DFT results

compound	space group	method	volume [Å³/atom]
SnSc2Se4	C2/m	SOGGA	25.4